We ran r2SCAN+D3(BJ) on Br3F2HI3Sc3 [Cm] and found that its mean separation ⟨d⟩ between hydrogen and its 3 closest neighbors is 2.129 Å and its mean separation ⟨d⟩ between fluorine and its 3 closest neighbors is 2.215 Å.
When Sc3H2FBr3I3 [Cm] is calculated with r2SCAN+D3(BJ), the mean separation ⟨d⟩ between hydrogen and its 3 closest neighbors is 2.142 Å and the mean separation ⟨d⟩ between fluorine and its 3 closest neighbors is 2.206 Å.